V_O defect in the interface region of a-HfO2 on a-InGaZnO4, site with 1 Ga and 3 In neighbors in amorphous InGaZnO4, 4.1 Å away from interface 2 / HSE06 hybrid DFT (remark: one site in one model; one charge is only metastable; the glass itself may hold the carrier; the defect moves or rebonds away from this site; a nearby site is lower; a lower state of another sort isn't counted; a lower structure may be missing; this method missed its lab check; includes rebonding) / E − EV of amorphous InGaZnO4 for the vertical +1 → +2 transition: 1.68 eV / configuration coordinate displacement ΔQ for the +2/+1 transition: 14.2 amu^½ Å
oxygen interstitial near the heterointerface of an amorphous Al2O3 film on amorphous InGaZnO4, depth of 0.5 Å in amorphous InGaZnO4 from interface 1, 1 O neighbor(s) in charge state +2, 2 Ga and 1 Zn neighbor(s) in charge state -2 / HSE06 hybrid DFT (remark: one site in one model; this method missed its lab check; includes rebonding) / E − EV of amorphous InGaZnO4 for the vertical 0 → +1 transition: 0.04 eV / E_relax after vertical transition (0 → +1): 1.26 eV / configuration coordinate displacement ΔQ for the +1/0 transition: 14.0 amu^½ Å
interstitial O near the interface of amorphous SiO2 on amorphous InGaZnO4, 3.2 Å into the amorphous InGaZnO4 from interface 2, bonded to 2 In + 1 O at charge +1, bonded to 3 In + 1 Zn at charge -2 / HSE06 hybrid DFT (remark: one site in one model; a metastable level; this method missed its lab check; includes rebonding) / E − EV of amorphous InGaZnO4 for the vertical -1 → -2 transition: 3.54 eV / E_relax after vertical transition (-1 → -2): 1.95 eV / E − EV of amorphous InGaZnO4 for the vertical -2 → -1 transition: 0.35 eV / E_relax after vertical transition (-2 → -1): 1.23 eV / configuration coordinate displacement ΔQ for the -1/-2 transition: 11.2 amu^½ Å